## Ba2UAg2S5 in C2/m, No. 12
r2SCAN results
net spin moment: 0.20 Bohr magnetons per atom

## TaPt2S4Te2 in C2/m, No. 12, +3% biaxial strain in the (001) plane
HSE06 results
remark: doubtful: the run may have ended in a false, metastable or unconverged electronic or spin state
DOS near EF (about ±0.2 eV): 0.280 states/eV per atom

## NiAu3InBi in P3m1
PBEsol results
remark: doubtful: it relaxed to a cell whose proportions differ from the given one's by over 8%
V/N: 19.3 Å^3/atom

## CaBiAsO6 in P312, No. 149
HSE12 results
theoretical band gap Eg: 3.86 eV